Computed values

chalcostibite copper antimony disulphide
functional: GGA-PBE
formation energy per atom: -0.26 eV atom⁻¹
observed: formation enthalpy = -119 kJ/mol (298 K, EMF)